Within r2SCAN+rVV10 shifted to the HSE06 gap, Br5 La1 Ra1 (space group #15) is found to have a direct absorption onset at α = 1 μm⁻¹ of 4.63 eV, a calculated energy difference ΔE (absorption onset minus band gap) of 0.11 eV, a direct absorption onset at α = 10 μm⁻¹ of 4.97 eV, an α_dir(589 nm) of 0.00 per μm and an ideal solar conversion efficiency of a 0.5 micron thick PV cell without phonon-assisted absorption of 0.0 %. Within r2SCAN shifted to the HSE06 gap, Cs1 Mo2 O8 Tl1 (space group #164) is found to have a direct absorption onset at α = 1 μm⁻¹ of 4.86 eV, a calculated energy difference ΔE (absorption onset minus band gap) of 0.12 eV, a direct absorption onset at α = 10 μm⁻¹ of 5.23 eV, an α_dir(589 nm) of 0.00 per μm and an ideal solar conversion efficiency of a 0.5 micron thick PV cell without phonon-assisted absorption of 0.0 %.